{"compound": "Pt2ZnRb2O6", "space_group": "C2/m", "method": "r²SCAN shifted to the HSE06 gap", "refractive index n for 589 nm light polarised normal to (001)": 1.99, "refractive index along the a axis at 589 nm": 2.31, "RI at 589 nm (along b)": 2.31}
{"compound": "C3H10N2O3", "space_group": "P21/c", "method": "r²SCAN+rVV10 shifted to the HSE06 gap", "refractive index for 589 nm light polarised at an angle of 9° to the a-axis": 1.55, "RI at 589 nm (along b)": 1.60, "refractive index (589 nm, nearly ⊥ ab plane)": 1.64}
{"compound": "VCeNa2F8", "space_group": "P2/m", "method": "r²SCAN+U shifted to the HSE06 gap", "refractive index (589 nm, 38° from c)": 1.46, "RI at 589 nm (along b)": 1.50, "refractive index for 589 nm light polarised at an angle of 41° to the a-axis": 1.52}
{"compound": "UNiPbO6", "space_group": "P312", "method": "r²SCAN+U shifted to the HSE06 gap", "RI at 589 nm (polarization ⊥ c)": 2.55, "n (E ∥ c, λ = 589 nm)": 2.47}
{"compound": "orthorhombic perovskite CoYO3", "method": "r²SCAN+U shifted to the HSE06 gap", "refractive index along the a axis at 589 nm": 2.50, "RI at 589 nm (along b)": 2.45, "n (E ∥ c, λ = 589 nm)": 2.46}
{"compound": "ReSi2O3(PO4)3", "space_group": "P-1", "method": "r²SCAN shifted to the HSE06 gap", "refractive index (589 nm, 15° from c)": 1.70, "refractive index for 589 nm light polarised at an angle of 23° to the a-axis": 1.73, "refractive index at 589 nm in a direction 9° from the b axis": 1.76}
{"compound": "K2Be2SnF8", "space_group": "R-3m", "method": "r²SCAN shifted to the HSE06 gap", "RI at 589 nm (polarization ⊥ c)": 1.58, "n (E ∥ c, λ = 589 nm)": 1.57}
{"compound": "Ga3Ca3SbSi2O14", "space_group": "P321", "method": "r²SCAN shifted to the HSE06 gap", "RI at 589 nm (polarization ⊥ c)": 1.75, "n (E ∥ c, λ = 589 nm)": 1.77}